DFT results

| Compound | Space group | Case | Method | Density of states within about 0.2 eV of the Fermi energy [states/eV per atom] | Largest on-site spin moment [μB] |
|---|---|---|---|---|---|
| MnPd2In | Fm-3m | (110) surface, 8.9 Å film | r2SCAN | 0.449 | 4.451 |